crystal & case & method & remark & G(reactant complex) − G(separated reactants) at 25 °C [kJ/mol] & Gibbs energy of activation Δ‡G for TS1 measured from the isolated reactants (formation of the Si-O bond, 25 °C) [kJ/mol] & Gibbs free energy of the intermediate (adduct) relative to the separated reactants at 25 °C [kJ/mol] & relative Gibbs free energy of transition state 2 at 25 °C (Si–Si bond cleavage and H transfer, separated reactants taken as zero) [kJ/mol] & Gibbs free energy of the product complex relative to the separated reactants at 25 °C [kJ/mol] \\
\hline
aqueous cleavage of the Si-Si bond of SiH2(OH)-SiH2CH3 (a cluster model of carbon-doped silicon) by OH⁻ & 3 added explicit waters, c(etchant) = 1 mol/L, along the associative path & DLPNO-CCSD(T)/CBS//B3LYP-D4 plus ωB97M-V/SMD solvation & this method missed its lab check & -11.7 & 49.0 & 20.9 & 51.2 & -112.7 \\